With PBE, we obtain for Yb substituting for Ti in TiO2 (Fd-3m) (12.5% Yb) a total magnetization of the cell of 2 Bohr magnetons and a largest atomic spin magnetic moment of 0.935 Bohr magnetons.
With PBEsol, we obtain for a Hg atom occupying an In lattice site (Hg_In) in a sheet of indium monotelluride (site fraction 1/18) (remark: doubtful) a total magnetization of the cell of 0.500 Bohr magnetons and a largest atomic spin magnetic moment of 0.028 Bohr magnetons.
With PBE, we obtain for a neutral missing vanadium atom (Va_V) in cubic Sr2GaVO6 (No. 225) (40-site supercell) (remark: doubtful: the moment doesn't fit the electron count, so bands are partly filled on this k-mesh) a total magnetization of the cell of 4.333 Bohr magnetons and a largest atomic spin magnetic moment of 0.398 Bohr magnetons.
With PBE, we obtain for a C atom occupying a N lattice site (C_N) (next to 1 Al and 3 In) in hexagonal InAl2N3 (No. 186) (site fraction 1/18) (remark: doubtful) a total magnetization of the cell of 0.120 Bohr magnetons and a largest atomic spin magnetic moment of 0.045 Bohr magnetons.